We ran ωB97X-D3(BJ) on gaseous C6F5⁻ (singlet, anion of: pentafluorophenyl radical) and found that its least positive Hirshfeld charge on one C atom is -0.35 e, its most positive Hirshfeld charge on one C atom is -0.01 e, its least positive Hirshfeld charge on one F atom is -0.13 e and its most positive Hirshfeld charge on one F atom is -0.10 e.